{"formula": "ZnGa2GeN4", "sg": "Pmn21, No. 31", "case": "substitutional Mg impurity at the Ga site", "xc": "the study of a defect (r²SCAN, against HSE06's band edges, with one trapped carrier's self-interaction removed)", "defect formation energy E_f (E_F at midgap, most favorable chemical potentials) [eV]": 1.13}
{"formula": "orthorhombic BeSiN2", "sg": "Pna21", "case": "interstitial Cu", "xc": "the study of a defect (r²SCAN, against HSE06's band edges, with one trapped carrier's self-interaction removed)", "defect formation energy E_f (E_F at midgap, most favorable chemical potentials) [eV]": 6.16, "formation energy of interstitial Cu at mid-gap, referenced to elemental Cu [eV]": 6.16}
{"formula": "IrSbO3", "sg": "R-3, No. 148", "case": "substitutional Sn impurity at the Sb site", "xc": "the study of a defect (r²SCAN+rVV10, against HSE06's band edges)", "defect formation energy E_f (E_F at midgap, most favorable chemical potentials) [eV]": 0.73}
{"formula": "defect chalcopyrite CdAl2Te4", "case": "substitutional Be impurity at the Al site", "xc": "the study of a defect (r²SCAN+rVV10, against HSE06's band edges, with one trapped carrier's self-interaction removed)", "defect formation energy E_f (E_F at midgap, most favorable chemical potentials) [eV]": 0.12}
{"formula": "La3TaO7", "sg": "Pnma, No. 62", "case": "H in an interstitial position", "xc": "the study of a defect (r²SCAN, against HSE06's band edges)", "defect formation energy E_f (E_F at midgap, most favorable chemical potentials) [eV]": 0.50}
{"formula": "Li2Al2SiAs4", "sg": "Pnma, No. 62", "case": "H in an interstitial position", "xc": "the study of a defect (r²SCAN, against HSE06's band edges)", "defect formation energy E_f (E_F at midgap, most favorable chemical potentials) [eV]": 1.30}
{"formula": "anorpiment (As2S3)", "case": "substitutional Ge impurity at the As site", "xc": "the study of a defect (r²SCAN+rVV10, against HSE06's band edges, with one trapped carrier's self-interaction removed)", "defect formation energy E_f (E_F at midgap, most favorable chemical potentials) [eV]": 0.74}
{"formula": "Ca3AlP3", "sg": "P63/m", "case": "Ti on Al's site", "xc": "the study of a defect (r²SCAN, against HSE06's band edges)", "defect formation energy E_f (E_F at midgap, most favorable chemical potentials) [eV]": 1.73}
{"formula": "Al2GeSe", "sg": "Pna21, No. 33", "case": "substitutional Cd impurity at the Al site", "xc": "the study of a defect (r²SCAN, against HSE06's band edges, with one trapped carrier's self-interaction removed)", "defect formation energy E_f (E_F at midgap, most favorable chemical potentials) [eV]": 0.68}
{"formula": "MgCdAlSi2N5", "sg": "P21, No. 4", "case": "Cd vacancy", "xc": "the study of a defect (r²SCAN, against HSE06's band edges, with one trapped carrier's self-interaction removed)", "defect formation energy E_f (E_F at midgap, most favorable chemical potentials) [eV]": 2.44}
{"formula": "CuCd2Zn4AlS8", "sg": "P-42m, No. 111", "case": "substitutional Li impurity at the Zn site", "xc": "the study of a defect (r²SCAN, against HSE06's band edges, with one trapped carrier's self-interaction removed)", "defect formation energy E_f (E_F at midgap, most favorable chemical potentials) [eV]": 0.17}
{"formula": "MgS", "sg": "P63/mmc", "case": "N on S's site", "xc": "the study of a defect (r²SCAN, against HSE06's band edges, with one trapped carrier's self-interaction removed)", "defect formation energy E_f (E_F at midgap, most favorable chemical potentials) [eV]": 0.85}
{"formula": "NaCuHgHfO4", "sg": "P-1, No. 2", "case": "substitutional Ni impurity at the Cu site", "xc": "the study of a defect (r²SCAN, against HSE06's band edges)", "defect formation energy E_f (E_F at midgap, most favorable chemical potentials) [eV]": 1.03}
{"formula": "AgInSiSe4", "sg": "I-4, No. 82", "case": "substitutional B impurity at the Si site", "xc": "the study of a defect (r²SCAN, against HSE06's band edges, with one trapped carrier's self-interaction removed)", "defect formation energy E_f (E_F at midgap, most favorable chemical potentials) [eV]": 0.50}
{"formula": "CuAu-ordered Ga0.5Al0.5N", "case": "substitutional F impurity at the N site", "xc": "the study of a defect (r²SCAN, against HSE06's band edges)", "defect formation energy E_f (E_F at midgap, most favorable chemical potentials) [eV]": 2.20}
{"formula": "InAl2P3", "sg": "Cmc21", "case": "interstitial H", "xc": "the study of a defect (r²SCAN+rVV10, against HSE06's band edges)", "defect formation energy E_f (E_F at midgap, most favorable chemical potentials) [eV]": 2.01}